Computed values

* trigonal MgZn₂S₂Se [P3m1]: DFT-PBE lattice parameter a 3.980 Å, lattice constant c 9.739 Å, density 3.706 g/cm3, average nearest-neighbor distance 2.406 Å, minimum first-shell coordination distance d_min of Mg 2.441 Å, first-shell Mg bond distance (max.) 2.472 Å
* Ti3SiSe8 [C2/m]: GFN1-xTB (tight binding) lowest zone-centre optic mode frequency (negative when imaginary) 77.36 cm-1
* orthorhombic Sn₂GePb₅ [Pmm2], under biaxial strain of +2% in the (001) plane: DFT-PBEsol first-shell Sn bond distance (max.) 2.939 Å, strain along the (001) plane normal -2.603 %
* orthorhombic calcium manganese oxide Ca₃Mn₂O₇ [Cmcm], (001) in-plane biaxial strain of -3.6%, no out-of-plane cell relaxation: DFT-PBEsol largest on-site spin moment 2.553 μ_B, mean biaxial stress (tension positive) -17.94 GPa
* tetragonal Mn-Fe-Pb compound MnFePb₄ [I422]: MACE-MPA-0 (machine-learned potential) heat of formation 0.27 eV per atom
* MgH4O2Cl2 [C2/m], +2.25% shear strain between [001] and [010]: GW (G0W0 from PBE) theoretical lowest direct bandgap 8.451 eV
* monoclinic hafnium tungsten nitride HfWN₂ [C2/m]: PET-OMAD-S (machine-learned potential) bulk modulus 294 GPa
* molybdenum rhenium telluride MoReTe₄, sheet: DFT-PBE density of electronic states g(E) within roughly 0.2 eV on either side of the Fermi level 0.370 states/eV per atom